Q: What does r2SCAN meta-GGA give for IrCuB (space group Fdd2)?
A: The EFG Vzz (Ir) is 18.0 ×10²¹ V/m², the (Vxx − Vyy)/Vzz at the Ir site is 0.95, the magnitude of CQ(Ir) is 356 MHz and the highest-frequency Ir NQR line is 203 MHz.

Task: estimate the r2SCAN meta-GGA result for Ca2La2RhPt2 (space group C2/m).
Answer: EFG Vzz (La) 4.14 ×10²¹ V/m²

Q: What does r2SCAN meta-GGA give for RhPt2Au (space group R-3m, #166)?
A: The EFG Vzz (Rh) is 0.75 ×10²¹ V/m², the EFG Vzz (Pt) is 2.61 ×10²¹ V/m², the (Vxx − Vyy)/Vzz at the Pt site is 0.00, the EFG Vzz (Au) is 1.82 ×10²¹ V/m² and the (Vxx − Vyy)/Vzz at the Au site is 0.00.

Q: What does r2SCAN+rVV10 give for Sr3Ga2 (space group I4/mmm, #139)?
A: The EFG Vzz (Ga) is -1.66 ×10²¹ V/m², the (Vxx − Vyy)/Vzz at the Ga site is 0.04, the magnitude of CQ(Ga) is 6.86 MHz and the highest-frequency Ga NQR line is 3.43 MHz.

Task: estimate the r2SCAN meta-GGA result for Y3PtIn3Ge2 (space group P-62m, #189).
Answer: EFG Vzz (Pt) -0.79 ×10²¹ V/m² and (Vxx − Vyy)/Vzz at the Pt site 0.00

Q: What does r2SCAN meta-GGA give for Ba2SrGa2 (space group P-3m1)?
A: The EFG Vzz (Ga) is -1.05 ×10²¹ V/m², the (Vxx − Vyy)/Vzz at the Ga site is 0.00, the magnitude of CQ(Ga) is 4.34 MHz and the highest-frequency Ga NQR line is 2.17 MHz.

Task: estimate the r2SCAN meta-GGA result for AuSnIrS3 (space group Cmcm, #63).
Answer: EFG Vzz (Au) 32.6 ×10²¹ V/m², (Vxx − Vyy)/Vzz at the Au site 0.58, magnitude of CQ(Au) 431 MHz and highest-frequency Au NQR line 228 MHz

Task: estimate the r2SCAN+rVV10 result for K3Sc2NpSe6 (space group C2/m, #12).
Answer: EFG Vzz (Sc) 0.178 ×10²¹ V/m², (Vxx − Vyy)/Vzz at the Sc site 0.47, magnitude of CQ(Sc) 0.949 MHz and highest-frequency Sc NQR line 0.199 MHz

Task: estimate the r2SCAN meta-GGA result for Sr3Ir4Ge4 (space group I-43m, #217).
Answer: EFG Vzz (Ir) -4.35 ×10²¹ V/m² and (Vxx − Vyy)/Vzz at the Ir site 0.00

Task: estimate the r2SCAN meta-GGA result for Sr3InGa (space group Cmcm, #63).
Answer: EFG Vzz (In) -2.81 ×10²¹ V/m², (Vxx − Vyy)/Vzz at the In site 0.02, magnitude of CQ(In) 52.5 MHz, highest-frequency In NQR line 8.76 MHz, EFG Vzz (Ga) -1.80 ×10²¹ V/m² and (Vxx − Vyy)/Vzz at the Ga site 0.03

Q: What does r2SCAN+rVV10 give for TlAuPuTe3 (space group Cmcm)?
A: The EFG Vzz (Au) is -5.55 ×10²¹ V/m², the (Vxx − Vyy)/Vzz at the Au site is 0.03, the magnitude of CQ(Au) is 73.4 MHz and the highest-frequency Au NQR line is 36.7 MHz.

Task: estimate the r2SCAN meta-GGA result for Na5OsO6 (space group C2/m, #12).
Answer: EFG Vzz (Os) 14.0 ×10²¹ V/m², (Vxx − Vyy)/Vzz at the Os site 0.11, magnitude of CQ(Os) 291 MHz and highest-frequency Os NQR line 146 MHz